DFT results

| crystal | symmetry | system | functional | result |
|---|---|---|---|---|
| La₂LuScO₆ | P-6m2 | - | PBEsol | computed smallest direct gap 3.383 eV |
| Ni3B | P1 | Cu substituting for Ni (next to 3 B and 10 Ni), 1 in 24 | PBEsol | density of states within about 0.4 eV of the Fermi level 0.833 states/eV per atom |